[GGA-PBE] Y3HoN4 (space group Pm-3m) (remark: doubtful: it includes the strain energy of another functional's geometry): energy of mixing from HoN and YN in the Fm-3m structure = 8.903 meV/atom